Simulation summary

InGaZnO4 quenched into the amorphous state at 3 K ps⁻¹, O atom (bonded to 2 In and 2 Ga; 1.99 Å from the defect) at an O vacancy holding two H (charge +2; as one H on metal and a hydroxyl; the missing O was bonded to 3 Ga; nearest metals Ga at 1.6 Å, Ga at 2.1 Å, Ga at 2.7 Å, Ga at 2.9 Å and In at 3.4 Å)
functional: HSE06 on r²SCAN geometries
remark: such values missed their lab check; a learned potential made the glass; includes a lasting rearrangement of the glass
¹⁷O quadrupolar coupling constant C_Q: -2.06 MHz